crystal	symmetry	system	theory	remark	result
Ga₂SSe₂	Cc	-	optB88-vdW	-	hole mass (harmonic mean over directions) 0.515 m_e
Bi₃AgSe₆	P1̄	-	HSE03	-	theoretical band gap 0.00 eV
AlAuLaSi₂	I4mm	-	DFT (PBEsol)	without LO-TO splitting	highest zone-center phonon 358 cm⁻¹
CuPd₃	P6₃/mmc	-	hybrid DFT (HSE06)	-	formation energy -0.11 eV per atom
In₂TlCsCl₄	P2/m	-	DFT (PBEsol)	-	volume 33.5 Å³ per atom
Ni₂Y₂Mg	Immm	under an applied pressure of 1.5 GPa	DFT (PBEsol)	-	lowest optical phonon at the zone centre (negative if imaginary) 130.3 cm⁻¹
Al₂InP₂Sb	P3m1	-	DFT (PBEsol)	without LO-TO splitting	highest zone-center phonon 403 cm⁻¹
ordered GeS₀.₅Se₁.₅	Pm	keeping the Hf₂SSe₃ lattice	HSE06+D3(BJ)	-	theoretical smallest direct gap 1.001 eV
Ni₂Cu₃	C2/m	-	hybrid DFT (HSE06)	-	density of states within about 0.2 eV of the Fermi level 0.399 states/eV per atom
Cu₃Sc₃SiGe₂	P6̄2m	-	DFT (PBEsol)	doubtful	resistivity from phonons at 300 K (in the basal plane) 47.77 μΩ cm; resistivity from phonons at 300 K (along c) 19.80 μΩ cm; electron-phonon coupling constant λ 0.110; electrons' mean free path at 300 K 15.33 nm
RbMgAgTe2	I-4m2	+1% uniaxial strain along [001]	hybrid DFT (HSE06)	-	theoretical smallest direct gap 2.331 eV
AlIn₄As₃Sb₂	R3m	-	MACE-MPA-0 (machine-learned potential)	without LO-TO splitting	highest zone-center phonon 274 cm⁻¹
Zn₃Co₆Si₂Ge	Cmmm	-	MACE-MPA-0 (machine-learned potential)	-	bulk modulus 184 GPa
AlIn₂PSb₂	Cm	-	DFT (LDA)	-	transverse speed of sound in a polycrystal 2.383 km/s; elastic Debye temperature 258.5 K
SrLaAl2Si2	P-3m1	-	TM	-	density of states within about 0.2 eV of the Fermi level 0.395 states/eV per atom
ZnMgGe₂As₄	I4̄	-	HSEsol	-	hole mass (harmonic mean over directions) 0.161 m_e; shear modulus (Hill average) 35.72 GPa; Young's modulus (Hill average) 91.26 GPa; highest zone-centre vibration of the computed cell 314.1 cm⁻¹; energy of mixing from MgGeAs2 and ZnGeAs2 in the I-42d structure 12.11 meV/atom; Poisson's ratio (Hill average) 0.277
CaO2	Cmcm	-	HSE06+BSE	-	binding energy of the lowest direct exciton 2.621 eV
AuAs	Cmcm	-	WC	-	theoretical band gap 0.00 eV
KAgSnF6	P312	-	BLYP	-	lowest optical phonon at the zone centre (negative if imaginary) 38.58 cm⁻¹
Ba3PtAu2As3	R32	-	hybrid DFT (HSE06)	-	theoretical band gap 0.00 eV
NaMnCl3	R-3	+3% biaxial strain in the (11-20) plane	HSE06+BSE	-	binding energy of the lowest direct exciton 1.043 eV; refractive index at 589 nm with excitons 1.741
AlZnCa₄	P4/mmm	-	SCAN	-	density of states within about 0.2 eV of the Fermi level 0.750 states/eV per atom
GaPdCoTi	I4̄m2	under an applied pressure of 4 GPa	DFT (r2SCAN)	without LO-TO splitting	highest zone-center phonon 291 cm⁻¹
Pd3Co2CuIn6	R-3	-	hybrid DFT (HSE06)	without LO-TO splitting	highest zone-center phonon 214 cm⁻¹